DFT results

| formula | symmetry | case | functional | result |
|---|---|---|---|---|
| Cu₂SiSe₄ | I-42m, tetragonal | (110) in-plane biaxial strain of +1.6% | hybrid DFT (HSE06) | electronic density of states near the Fermi level (within about 0.2 eV) 0.629 states/eV per atom |
| MgTiN₂ | R-3m, rhombohedral | - | B1WC | atomic volume 10 A^3/atom |
| CsO₂Cl | Cmcm, orthorhombic | (100) in-plane biaxial strain of -3% | DFT (PBEsol) | electron effective mass 0.77 m₀ |
| HfGe₃O₈ | P-1, triclinic | ordered, space group P-1, 46% unlike pairs | hybrid DFT (HSE06) | atomic volume 10 A^3/atom |